Computed values

alpha-Al2O3 [R-3c], aluminum-site carbon adjacent to a missing aluminum atom, charge 0, spin 1, about C1 symmetry, nucleus: Al with 6 O at 1.81 to 2.05 Å, 4.23 Å from the atom with the most spin by DFT-HSE06 (remark: the ground state is unsure) => quadrupole coupling eQVzz/h of ²⁷Al 5.63 MHz, field-gradient asymmetry η 0.06, net spin on the atom (in its Voronoi cell) -0.007 electrons, net s spin on the atom (in its PAW sphere) -0.002 electrons, net p spin on the atom (in its PAW sphere) -0.004 electrons, net d spin on the atom (in its PAW sphere) -0.001 electrons
wurtzite AlN [P63mc], As on N's site, charge +1, spin 1/2, about C3v symmetry, nucleus: Al with 4 N at 1.90 to 1.91 Å, 3.13 Å from the atom with the most spin by DD-PBE0 on HSE06 geometries => quadrupole coupling eQVzz/h of ²⁷Al 1.11 MHz, net spin on the atom (in its Voronoi cell) 0.004 electrons